DFT results

| compound | space group | functional | electronic part of the relative permittivity (εel) |
|---|---|---|---|
| CaV2O6 | C2/m | DFT-LDA | 4.24 |
| SmAlO₃ | Pnma | PBE+D3 | 4.38 |